DFT results

crystal, method, remark, ΔE_rxn (species adsorbed separately) [eV]
reaction RuCp(CO)2* → Ru(CO)2* + (Cp)* on Ru(0001), optB88-vdW//rev-vdW-DF2, this method puts whole depositions too far uphill, -0.08